Simulation summary

We ran RPBE//rev-vdW-DF2 on the bond scission of adsorbed CF₂ that gives CF* and F* on ruthenium (0001) and found that its activation barrier from the adsorbed reactant is 0.12 eV.

We ran optB88-vdW//rev-vdW-DF2 on decomposition of adsorbed MoO(C₂H₅)F₃ to adsorbed MoOF₃ and adsorbed C₂H₅ on the Mo(110) surface (remark: the same calculation in rev-vdW-DF2 missed its lab check) and found that its activation barrier from the adsorbed reactant is 0.47 eV.

When the bond scission of adsorbed CH₂NH₂ that gives CH₂NH* and H* on rhodium (111) is calculated with rev-vdW-DF2 (remark: this method missed its lab check), the activation barrier from the adsorbed reactant is 1.27 eV.